Computed values

Formula, Symmetry, System, Theory, Remark, Result
niobium disulfide, "R-3m, no. 166", "2D sheet, 1-layer-thick film", rev-vdW-DF2, -, vacuum work function 5.52 eV
Hf2 Mo1 Si2, "P4/mbm, no. 127", -, GGA-PBEsol, -, average volume per atom 16.3 Å³ per atom
Ni2Al5, -, "(001) film, about 10 Å thick, with Ga for the outermost Al", HSE06, -, mean density of states in a window of roughly ±0.2 eV centred on EF 0.305 states/eV per atom
Al4 Pt1 Si1, "P4/mmm, no. 123", "neutral Pt-on-Al antisite (Pt_Al), 24-site supercell, all Δμ = 0 relative to the elemental phases", r²SCAN, -, formation energy E_f -0.56 eV
A-lanthanum oxide(10-11) surface, -, 11.8 Å thick layer, GGA-PBEsol, -, surface energy γ 1.24 J/m^2
Cr2 O6 Re1(101) surface, "P4_2/mnm, no. 136", 8.0 Å thick layer, vdW-DF-C09, doubtful: it includes the strain energy of another functional's geometry, surface energy γ 1.83 J/m^2
In1 Mg1 Ni2, -, "(10-10)-oriented film, roughly 11 angstroms thick, using the ordered phase's crystallographic axes, outermost indium atoms replaced by thallium", LDA, -, mean density of states in a window of roughly ±0.2 eV centred on EF 0.682 states/eV per atom
La2 Sr1, "P-3m1, no. 164", -, SevenNet-0 (machine-learned potential), -, bulk modulus B 21 GPa
Pd1 Te5(100) surface, "P2/m, no. 10", 5.1 Å thick layer, GGA-PBEsol, -, E_vac − E_VBM 4.95 eV
Pt5Al, C2/m, -, GGA-PBEsol, -, average volume per atom 14.8 Å³ per atom
Nb6 Rh1 W1, "Pm-3, no. 200", "substitutional Mn impurity at the W site (Mn_W), 1 out of 4", r2SCAN+rVV10, -, mean density of states in a window of roughly ±0.4 eV centred on EF 0.915 states/eV per atom
C2 Hf1 Si1, "Pmc2_1, no. 26", -, HSE06, -, a-axis length 3.339 Å; b 6.163 Å; unit-cell edge length c 4.890 Å; density ρ 7.611 g/cm^3; mean NN distance 1.942 Å; shortest interatomic distance d_min 1.847 Å
HfRh3In2, Cmmm, -, BLYP, -, mean density of states in a window of roughly ±0.4 eV centred on EF 0.489 states/eV per atom
Ag5 Ba6 Ga1, "C2/m, no. 12", "neutral Ag vacancy (V_Ag) (site 3 of 3), 24-site supercell, all Δμ = 0 relative to the elemental phases", r2SCAN+SOC, doubtful: it includes the strain energy of another functional's geometry, formation energy E_f 0.43 eV
Nb3 Sb2 Te5, "I-43m, no. 217", "substitutional P impurity at the Te site (P_Te) (4-fold site), 1 out of 20", N12, -, calculated widest DOS gap near the Fermi level EF 0.683 eV; calculated energy separation between the highest filled and lowest empty states 0.000 eV
Bi1 La1 O4(001) surface, "C2/c, no. 15", 6.2 Å thick layer, BLYP, -, E_vac − E_VBM 5.38 eV